At the DFT-PBEsol level, Rb2AgNiF6 (space group Fm-3m) shows a formation energy of -2.05 eV per atom.
At the r2SCAN+rVV10 level, Sc2CoCGe (space group C2/m) (remark: doubtful: it includes the strain energy of another functional's geometry) shows a formation energy of -0.51 eV per atom.
According to WC, NaScTi2O6 (space group R3) (remark: doubtful) has an electron effective mass of 1.62 electron masses.
According to PET-OMAD-S (machine-learned potential), HfRh5 (space group Cmmm) (under 4 GPa pressure) has a volume of 14.1 Å³ per atom.
At the DFT (LDA) level, SmCoSi (space group P4/nmm) (under 9 GPa pressure) shows a computed band gap of 0.00 eV.
According to mBEEF, Zr3PtNiCuAl3 (space group P-6) has a density of states within about 0.2 eV of the Fermi level of 0.504 states/eV per atom.
According to DFT (r2SCAN), ZrTi5Fe4Cu2 (space group I4/mmm) has a volume of 13.8 Å³ per atom.
At the PET-OMat-S (machine-learned potential) level, WIrNi2 (space group I4/mmm) shows a lowest optical phonon at the zone centre (negative if imaginary) of 123.2 cm⁻¹.
At the PBEsol+DMFT level, TaTiCo6 (space group Pmm2) (biaxial ε_∥ = -1%, (001) plane) shows a largest lasting moment of a d shell in the paramagnet of 0.348 μB, a largest instantaneous moment of a d shell of 1.616 μB and a mass enhancement of the quasiparticles of 1.578.
At the DFT (r2SCAN) level, Co3NiGa2 (space group P-3m1) shows a density of states within about 0.2 eV of the Fermi level of 0.565 states/eV per atom, a spin polarisation near the Fermi level of -24.04 % and a largest spin moment on one atom of 1.212 μB.
According to MS-B86bl, Ca2Ni3 (space group P-3m1) has a density of states within about 0.2 eV of the Fermi level of 0.832 states/eV per atom.
At the AK13 level, MgAsP (space group C222) (+2.25% shear, axes [001] and [010]) shows a median energy of the optical transitions of 5.080 eV.
According to rev-vdW-DF2, TiHfZrTaSe8 (space group Cm) has a volume of 23.3 Å³ per atom.
According to DFT-PBEsol, VNi2Si3 (space group I-42d) has a volume of 13.2 Å³ per atom.
According to hybrid DFT (HSE06), Au2InAsSe4 (space group I-4) has a formation energy of -0.10 eV per atom.
At the SOGGA level, In4AlN4Sb (space group R3m) (biaxial ε_∥ = +1%, (0001) plane) shows a density of states within about 0.2 eV of the Fermi level of 0.153 states/eV per atom.
At the DFT (r2SCAN) level, Ca4Bi2O (space group I4/mmm) (ε_[100] = +0.5%, uniaxial) shows a computed band gap of 1.18 eV.
At the HISS level, Ti6AuIn (space group Pm-3) (at 1.5 GPa) shows a computed band gap of 0.00 eV.
At the r2SCAN+rVV10 level, LuCu4 (space group I4/m) shows a formation energy of -0.13 eV per atom.
According to r2SCAN+D3(BJ), Te2O3F2 (space group P-1) (+3.6% strain along the [100] axis, no transverse cell relaxation) has a computed smallest direct gap of 3.981 eV.
At the DFT (r2SCAN) level, Cu2CdHfSe4 (space group P1) shows an electron effective mass of 1.01 electron masses.
According to SevenNet-l3i5 (machine-learned potential), CuCoAl (space group P-62m) has a shear modulus (Hill average) of 38.14 GPa, a Young's modulus (Hill average) of 104.8 GPa, an elastic constant C11 of 214.1 GPa, an elastic constant C12 of 121.3 GPa, an elastic constant C13 of 93.54 GPa and an elastic constant C33 of 211.7 GPa.
At the WC level, Au7Ag2In2 (space group C2/m) (ε_[001] = +0.5%, uniaxial) shows a density of states within about 0.4 eV of the Fermi level of 0.292 states/eV per atom.
According to DFT (r2SCAN), Al4B3P3As4 (space group R3m) has a formation energy of -0.19 eV per atom.
According to DFT (r2SCAN), MgZnBiSbN4 (space group Pc) (biaxial ε_∥ = +1%, (001) plane) has a median energy of the optical transitions of 4.766 eV, an energy relative to the unstrained cell of 0.549 meV/atom and a mean in-plane stress, positive in tension of 0.720 GPa.
According to DFT-PBEsol, Ca2Au2Cu3 (space group C2/m) has a volume of 18.5 Å³ per atom.
According to MACE-MPA-0 (machine-learned potential), LaAuPb (space group P63mc) (remark: without LO-TO splitting) has a highest zone-center phonon of 120 cm⁻¹.
According to MACE-MPA-0 (machine-learned potential), MoCo2NiSi5 (space group Cm) has a volume of 13.7 Å³ per atom.
According to r2SCAN+rVV10, FePdSe4 (space group C2/m) (spins parallel) has a magnetic moment of 0.38 μB per atom.
At the rVV10 level, TaWCo3Al3 (space group Pmm2) (remark: doubtful) shows a magnetocrystalline anisotropy (positive for an easy axis) of 0.003 meV/atom, a magnetocrystalline anisotropy per volume (positive for an easy axis) of 0.038 MJ/m³ and an orbital moment of the most magnetic element of 0.040 μB.
At the SCAN0 level, RbAgHgTe2 (space group I-4m2) shows a computed band gap of 1.53 eV.
According to rev-vdW-DF2, TiVPtS6 (space group Cm) (biaxial ε_∥ = -1%, (010) plane) has a volume of 18.1 Å³ per atom.